Calculated properties

| Crystal | Space group | Method | V/N [Å³/atom] |
|---|---|---|---|
| LiZn3 | P63/mmc | DFT (PBEsol) | 13.6 |
| ordered Sn0.5Si0.5C | P-4m2 | DFT (PBE) | 13.2 |
| TaSiC2 | P63mc | DFT (PBE) | 12.4 |
| GeSc2Te4 | I-4m2 | PET-OMat-S (machine-learned potential) | 29.5 |